Rb$_2$K$_2$OBr$_2$ (space group I4/mmm, No. 139), neutral K on the Rb site, 35-atom supercell, referenced to the pure elements by PBEsol → E_form 0.03 eV
RaSrCdSb2 (space group Cmc21), (110) surface, 9.4 Å film by PET-MAD-S 1.6 (machine-learned potential) → surface formation energy 0.72 J m-2
PdCuIn4 (space group I422) by PBEsol → bulk elastic modulus 88 GPa
ordered CdGeP1.5As0.5 (space group C2) by r²SCAN → bulk elastic modulus 71 GPa
FePdAl2 (space group P4/mmm), Zn_Al, 1 in 16 by MS-B86bl (remark: doubtful: the average over energy may be far from the value at the Fermi level itself, and can even change the other way) → electronic density of states near the Fermi level (within about 0.4 eV) 0.341 states/eV per atom
BaAg4Sb2 (space group P4_2/mnm) by vdW-DF3-opt2 → electronic density of states near the Fermi level (within about 0.4 eV) 0.268 states/eV per atom
La4Pd4Zn3Sn (space group Pm) by r²SCAN → Zn–neighbour distance averaged over the 4 closest atoms 2.742 Å, Sn–neighbour distance averaged over the 4 closest atoms 2.782 Å
SrIrSi (space group P4/nmm) by optPBE-vdW → calculated energy band gap 0.00 eV
LiBaSb (space group P6_3/mmc), Na_Li, 1 in 8 by MS1 → substitution energy E_sub 0.55 eV
Sr2Cu(100) slab (space group I4/mmm), 9.5 Å film by rev-vdW-DF2 → calculated energy band gap 0.00 eV
ScHfSb (space group P4/nmm), Mg_Sc, 1 in 8 by PET-OMAD-S (machine-learned potential) → substitution energy E_sub 1.12 eV
BaCuZnAl (space group R3m), H_i^0, 32-atom cell by HISS → electronic density of states near the Fermi level (within about 0.4 eV) 0.373 states/eV per atom